First-principles data

* monoclinic Ti2V2CN3 (Pm): HSE (remark: doubtful: it includes the strain energy of another functional's geometry) formation energy from the elements -1.32 eV/atom
* monoclinic Mg3AsClI2 (Pm): r²SCAN maximum phonon frequency at Γ (simulation cell) 347.1 1/cm